zinc-blende gallium(III) phosphide, vacancy–oxygen defect pair (V_Ga–O_P), charge 0, spin 1, about C3v symmetry, nucleus: P with 3 Ga at 2.34 to 2.36 Å, with the most spin, mean of 3 alike by HSE06 (remark: the isotropic part lacks core polarization) -> ³¹P principal hyperfine coupling constant (smallest in magnitude) 170 MHz, ³¹P principal hyperfine coupling constant (intermediate in magnitude) 174 MHz, largest-magnitude eigenvalue of A(³¹P) 405 MHz
rock salt ZnO with Na on 25% of the cation sites and Al on 25% of the cation sites, stress-free, one quasi-random Zn24Na12Al12O48 cell by r2SCAN+rVV10 (remark: not checked against measurements) -> unit-cell dimension a 4.246 Å
Al(CH₃)/Rh(100) adsorption system by rev-vdW-DF2 -> shortest Al-Rh distance (adsorbate Al, surface Rh) 2.56 Å, Al–C bond length in the adsorbate 1.96 Å, C–H bond length in the adsorbate 1.10 Å
initially bare Ge(100), with buckled dimers (p(2×2)), then modified (added F: 4.7 per nm²), recoil ejection of F from the surface, kick along the outward normal to the F atom, which has 1 F-Ge bond to the surface and is outermost, 1.28 nm² cell at 0 K by r2SCAN molecular dynamics (remark: this method missed its lab check on differences between elements' cohesive energies; from the kinematics of one elastic head-on hit from behind, so not a sputtering threshold) -> lowest helium-ion bombardment energy capable of producing the threshold recoil 8.87 eV, lowest neon-ion bombardment energy capable of producing the threshold recoil 5.10 eV, lowest argon-ion bombardment energy capable of producing the threshold recoil 5.83 eV, lowest krypton-ion bombardment energy capable of producing the threshold recoil 8.46 eV, lowest xenon-ion bombardment energy capable of producing the threshold recoil 11.5 eV, critical electron-beam energy for recoil ejection 42.4 keV